First-principles data

| Compound | Symmetry | Method | Remark | Result | expt. |
|---|---|---|---|---|---|
| ordered Mg0.25Cd0.25Zn0.5Te | P3m1 | SevenNet-l3i5 (machine-learned potential) | - | Voigt–Reuss–Hill shear modulus 14.83 GPa; Young's modulus (Voigt–Reuss–Hill average) 39.35 GPa; single-crystal elastic constant C11 57.55 GPa; single-crystal elastic constant C12 29.99 GPa; single-crystal elastic constant C13 23.98 GPa; single-crystal elastic constant C33 70.44 GPa | - |
| NaCl-type AlAs | - | GFN1-xTB (tight binding) | - | Voigt–Reuss–Hill shear modulus 35.07 GPa; Young's modulus (Voigt–Reuss–Hill average) 93.18 GPa; relative energy vs. the P63/mmc polymorph -43.37 meV per atom | AlAs (F-43m): shear modulus = 42.4 GPa, Young's modulus = 116 GPa |
| Fe2Pt3Ni3 | P4mm | EAM (force field) | - | Voigt–Reuss–Hill shear modulus 53.00 GPa; Young's modulus (Voigt–Reuss–Hill average) 145.2 GPa; single-crystal elastic constant C11 265.3 GPa; single-crystal elastic constant C12 154.5 GPa; single-crystal elastic constant C13 175.0 GPa; single-crystal elastic constant C33 183.7 GPa | - |
| TaWTiN3 | P-62c | MACE-MPA-0 (machine-learned potential) | - | Voigt–Reuss–Hill shear modulus 78.81 GPa; Young's modulus (Voigt–Reuss–Hill average) 218.1 GPa; frequency of the highest optical mode at Γ in the computed cell 517.6 cm^-1; configurational energy (P-6 ordering taken as zero) -23.77 meV per atom; νH 0.384; longitudinal sound velocity vl (polycrystalline) 5.898 km s⁻¹ | - |
| Cd6S3Se2Te | P4/mmm | PET-MAD-S 1.6 (machine-learned potential) | - | Voigt–Reuss–Hill shear modulus 31.17 GPa; Young's modulus (Voigt–Reuss–Hill average) 80.96 GPa; single-crystal elastic constant C11 106.4 GPa; single-crystal elastic constant C12 50.21 GPa; single-crystal elastic constant C13 43.06 GPa; single-crystal elastic constant C33 117.3 GPa | - |
| In2Te5 | I4/m | PBE | - | Voigt–Reuss–Hill shear modulus 11.30 GPa; Young's modulus (Voigt–Reuss–Hill average) 26.32 GPa; single-crystal elastic constant C11 28.96 GPa; single-crystal elastic constant C12 -2.84 GPa; single-crystal elastic constant C13 6.67 GPa | - |
| PbSrGe2O6 | P4/mmm | PBE+D3(BJ) | - | Voigt–Reuss–Hill shear modulus 113.1 GPa; Young's modulus (Voigt–Reuss–Hill average) 271.7 GPa; single-crystal elastic constant C11 262.4 GPa; single-crystal elastic constant C12 95.14 GPa; single-crystal elastic constant C13 96.53 GPa; single-crystal elastic constant C33 263.6 GPa | - |
| Zr2VCN2 | P-3m1 | PET-OMat-S (machine-learned potential) | - | Voigt–Reuss–Hill shear modulus 142.6 GPa; Young's modulus (Voigt–Reuss–Hill average) 353.4 GPa; single-crystal elastic constant C11 390.8 GPa; single-crystal elastic constant C12 138.1 GPa; single-crystal elastic constant C13 138.2 GPa; single-crystal elastic constant C33 419.5 GPa | - |
| ordered Hg0.5Zn0.5S | P3m1 | Stillinger-Weber (force field) | - | Voigt–Reuss–Hill shear modulus 28.10 GPa; Young's modulus (Voigt–Reuss–Hill average) 76.10 GPa; single-crystal elastic constant C11 130.3 GPa; single-crystal elastic constant C12 67.38 GPa; single-crystal elastic constant C13 63.95 GPa; single-crystal elastic constant C33 130.1 GPa | - |
| BiFeO2S | P4mm | MACE-MPA-0 (machine-learned potential) | not the ground state | Voigt–Reuss–Hill shear modulus 38.80 GPa; Young's modulus (Voigt–Reuss–Hill average) 104.5 GPa; single-crystal elastic constant C11 181.3 GPa; single-crystal elastic constant C12 91.51 GPa; single-crystal elastic constant C13 80.46 GPa; single-crystal elastic constant C33 159.2 GPa | - |
| MgHgZnTe3 | P3m1 | PET-OMAD-S (machine-learned potential) | - | Voigt–Reuss–Hill shear modulus 13.20 GPa; Young's modulus (Voigt–Reuss–Hill average) 35.68 GPa; single-crystal elastic constant C11 59.69 GPa; single-crystal elastic constant C12 30.34 GPa; single-crystal elastic constant C13 27.14 GPa; single-crystal elastic constant C33 72.67 GPa | - |
| LaNiIn2 | Cmmm | PET-OMat-S (machine-learned potential) | - | Voigt–Reuss–Hill shear modulus 26.49 GPa; Young's modulus (Voigt–Reuss–Hill average) 70.40 GPa; νH 0.329; longitudinal sound velocity vl (polycrystalline) 3.754 km s⁻¹; transverse elastic wave velocity in the polycrystal 1.896 km s⁻¹; θD from elastic constants 219.2 K | - |